Calculated properties

Compound; Space group; Case; Method; Volume per atom [Å^3/atom]
Al5CuW2; P4/mmm; (110) in-plane biaxial strain of -1.6%; DFT-PBE; 14.4